Calculated properties

Formula & Symmetry & Functional & Result \\
\hline
Li2Mg3NpS6 & C2/m & r2SCAN meta-GGA & mean Bader charge on lithium atoms 0.91 e; mean Bader charge on magnesium atoms 1.71 e; mean Bader charge on neptunium atoms 2.05 e; mean Bader charge on sulfur atoms -1.50 e \\
rhombohedral ScAgNa₂I₆ & R3, #146 & r2SCAN+rVV10 & mean Bader charge on sodium atoms 0.86 e; mean Bader charge on silver atoms 0.36 e; mean Bader charge on scandium atoms 1.82 e; mean Bader charge on iodine atoms -0.65 e \\